Computed values

1. GaSiO<sub>3</sub> in P-31m: HSE06 hybrid DFT mean electron effective mass 0.40 m_e
2. GaAl<sub>5</sub>SbAs<sub>5</sub> in Pmm2, shear strain of +4.5% between the [100] and [010] directions: r2SCAN meta-GGA (remark: doubtful) mean electron effective mass 0.34 m_e
3. Sr<sub>4</sub>Sn<sub>3</sub>O<sub>10</sub> in I4/mmm, ε<sub>biax</sub> = +0.8% in the (100) plane: r²SCAN+rVV10 mean electron effective mass 0.31 m_e
4. Pb<sub>2</sub>HfSnO<sub>6</sub> in Fm-3m: r2SCAN meta-GGA mean electron effective mass 0.30 m_e
5. Ne in Im-3m: DFT-LDA mean electron effective mass 0.73 m_e; vs measured: Ne (solid, Fm-3m): electron mass = 0.5 m_e (from Wannier series of CH3I impurity, impurity exciton spectra)
6. CrO in P4<sub>2</sub>/mmc, ε<sub>biax</sub> = -2.4% in the (001) plane, all other strains zero: DFT (PBEsol) (remark: doubtful: the gap is so narrow that the bands may be inverted) mean electron effective mass 0.48 m_e
7. CsAs<sub>4</sub>N<sub>3</sub>O<sub>6</sub> in P6/mmm: SOGGA mean electron effective mass 0.43 m_e
8. InAl<sub>2</sub>As<sub>2</sub>Sb in Cm: r²SCAN+SOC mean electron effective mass 0.09 m_e